{"formula": "ferroelectric NaNO2", "case": "at 5 GPa", "xc": "PBEsol+D3", "calculated band gap [eV]": 2.08, "observed": "NaNO2 (Imm2) at ambient pressure: optical gap = 3.14 eV (293 K)"}